With LDA, we obtain for rhombohedral ZnP2 (zinc diphosphide) in R3m, #160 (biaxially strained by +1% in the (11-20) plane) a mean density of states in a window of roughly ±0.2 eV centred on EF of 0.326 states/eV per atom, an avg. Fermi velocity vF of 9.413 10⁵ m/s, a strain energy of 1.781 meV per atom and a mean in-plane stress σ∥ (positive = tensile) of 1.905 GPa. Calculations on tetragonal Nb2MoGe2 in P4/mbm, #127 with AM05 yield a volume of 16 A^3/atom. Calculations on SrAg2GeS2Se2 in P1 with GW (G₀W₀@HSE06) yield a calculated minimum direct band gap of 1.359 eV. With rev-vdW-DF2, we obtain for triclinic HgInBr4 in P-1, #2 a CBM effective mass of 0.79 m_e. With LDA, we obtain for tetragonal Na5CuN2 in I4/mmm, #139 a volume of 22 A^3/atom. Calculations on cubic Ag3SO4F in P-43m, #215 (biaxially strained by -3.6% in the (001) plane) with r²SCAN yield a volume of 14 A^3/atom. With r²SCAN, we obtain for tetragonal LaTaN2O in P4mm, #99 (remark: doubtful) a hole eff. mass (directional harmonic avg.) of 0.973 m_e. Calculations on monoclinic Ca3LaRh4Sn8 in Cm, #8 (pressurized to 3 GPa) with HSE06 yield a mean density of states in a window of roughly ±0.4 eV centred on EF of 0.283 states/eV per atom. Calculations on FeCoNi14 in Amm2 with r²SCAN yield a mean density of states in a window of roughly ±0.4 eV centred on EF of 1.060 states/eV per atom, a spin polarisation in the vicinity of the Fermi level of -74.21 % and a largest local magnetic moment (spin contribution) of 3.107 Bohr magnetons. Calculations on YTaO4 in P-4m2 (at 2.5 GPa) with r²SCAN yield a frequency of the lowest Γ-point optical mode (negative values denote imaginary frequencies) of -172.7 cm^-1. Calculations on trigonal BaSrRh2O6 in P3m1, #156 (biaxially strained by +2.4% in the (0001) plane) with r²SCAN yield a strain component in the direction normal to (0001) of -0.312 %. Calculations on C28H26Pb2 in P-1 with SevenNet-0+D3(BJ) (machine-learned potential) yield a modulus of rigidity (Hill average) of 3.45 GPa, an isotropic Young's modulus in the Voigt–Reuss–Hill (VRH) scheme of 9.31 GPa and a Poisson's ratio (Hill) of 0.350.